{"compound": "CaMgSi", "space_group": "Pnma", "system": "neutral Mg vacancy, 24-atom cell, from the pure elements", "method": "MACE-MPA-0 (machine-learned potential)", "E_form [eV]": 1.54}
{"compound": "Ga2AlAs2Sb(0 1 0) slab", "space_group": "Cm, No. 8", "system": "8.4 Å film", "method": "hybrid DFT (HSE06)", "conduction band minimum below the vacuum level [eV]": 3.72}
{"compound": "scandium aluminum arsenide Sc2AlAs3", "space_group": "Immm, No. 71", "system": "(0 0 1) slab, 5.7 Å film", "method": "DFT (LDA)", "work function φ [eV]": 3.98}
{"compound": "PZT 50/50", "space_group": "Amm2, No. 38", "method": "HSEsol", "computed minimum direct band gap [eV]": 3.196}